[LDA] Mn4GeS8 (F-43m): density of states within about 0.4 eV of the Fermi level = 0.624 states/eV per atom, spin polarisation near the Fermi level = 17.08 %, largest spin moment on one atom = 3.741 μB
[HSE06] Al3NiRhIr (P3m1), neutral rhodium vacancy (VRh), 36-site supercell: density of states within about 0.4 eV of the Fermi level = 0.322 states/eV per atom
[r2SCAN+rVV10] Al4NiPt2Ru (I4/mmm), neutral antisite nickel on the ruthenium sublattice (NiRu), 32-site supercell: density of states within about 0.4 eV of the Fermi level = 0.363 states/eV per atom
[PBEsol] RhLaP (I41md), carbon substituting for phosphorus (CP), 1/10 substitution: density of states within about 0.4 eV of the Fermi level = 0.552 states/eV per atom
[PBEsol] Li2ZnSi (P-3m1), Al substituting for Zn, 1 in 18: density of states within about 0.4 eV of the Fermi level = 0.086 states/eV per atom
[optB88-vdW] Sr2Ni4Ga3Sn (C222), Pb substituting for Ga (4-fold site), 1 in 9: density of states within about 0.4 eV of the Fermi level = 0.575 states/eV per atom
[optB88-vdW] Al2Ti5C3 MAX phase, nitrogen substituting for carbon (NC) (site 2 of 2), doped with 16.7% nitrogen: density of states within about 0.4 eV of the Fermi level = 0.377 states/eV per atom
[r2SCAN+SOC] skutterudite Pt4ThGe12, neutral native thorium interstitial (Th_i), 34-site supercell: density of states within about 0.4 eV of the Fermi level = 0.341 states/eV per atom
[HISS] Mg4Ag3Ge (R-3m), neutral Ge vacancy, 32-atom cell: density of states within about 0.4 eV of the Fermi level = 0.256 states/eV per atom
[r²SCAN] YCaS2 (R-3m): density of states within about 0.4 eV of the Fermi level = 0.331 states/eV per atom
[PBEsol] PtRh3Sr2 (R-3m), neutral rhodium vacancy (VRh), 24-site supercell: density of states within about 0.4 eV of the Fermi level = 0.823 states/eV per atom
[PBEsol] PdPt6Ru (P4/mmm), neutral platinum vacancy (VPt) (next to 8 Pt and 4 Ru), 32-site supercell: density of states within about 0.4 eV of the Fermi level = 1.299 states/eV per atom
[HSE12] NiMoTiHf (P4mm), neutral nickel vacancy (VNi), 32-site supercell: density of states within about 0.4 eV of the Fermi level = 0.573 states/eV per atom
[HSE06+D3(BJ)] VW3S7Te (P3m1): density of states within about 0.4 eV of the Fermi level = 0.065 states/eV per atom, spin polarisation near the Fermi level = 16.89 %, largest spin moment on one atom = 1.115 μB
[r2SCAN+SOC] AlAu2Ba6 (Fmmm): density of states within about 0.4 eV of the Fermi level = 0.853 states/eV per atom
[LDA] AlNbF5 (C2/m) (remark: doubtful: the average over energy may be far from the value at the Fermi level itself, and can even change the other way): density of states within about 0.4 eV of the Fermi level = 0.732 states/eV per atom
[HSE06] GaBa2Te4 (P21/m), neutral tellurium vacancy (VTe) (site 3 of 3), 28-site supercell (remark: doubtful): density of states within about 0.4 eV of the Fermi level = 0.002 states/eV per atom
[PBEsol] Ba3PbSn2O9 (P-3m1), neutral Ba vacancy (site 2 of 2), 30-atom cell: density of states within about 0.4 eV of the Fermi level = 0.619 states/eV per atom
[PBEsol] SnIr (P-3m1), tantalum substituting for tin (TaSn), 1/18 substitution: density of states within about 0.4 eV of the Fermi level = 0.425 states/eV per atom
[HSE06] ReNb3Se8, tantalum substituting for niobium (TaNb) (site 3 of 3) in a sheet, 1/9 substitution (remark: doubtful: the cell isn't fully relaxed): density of states within about 0.4 eV of the Fermi level = 0.082 states/eV per atom, spin polarisation near the Fermi level = -11.35 %, net spin moment of the cell = 6 μB, largest spin moment on one atom = 0.685 μB
[r²SCAN] NbTaCuSb3 (I212121): density of states within about 0.4 eV of the Fermi level = 0.524 states/eV per atom, energy of mixing from CuNb2Sb3 and CuTa2Sb3 in the P-4m2 structure = -1.386 meV/atom
[r²SCAN] Ti4Mg2CN (P-3m1), boron substituting for carbon (BC), 1/4 substitution: density of states within about 0.4 eV of the Fermi level = 0.666 states/eV per atom
[PBEsol] B2 RuTi, lanthanum substituting for titanium (LaTi), doped with 12.5% lanthanum: density of states within about 0.4 eV of the Fermi level = 0.439 states/eV per atom
[v2-sregTM] Al12Si (Im-3) (remark: doubtful): density of states within about 0.4 eV of the Fermi level = 0.439 states/eV per atom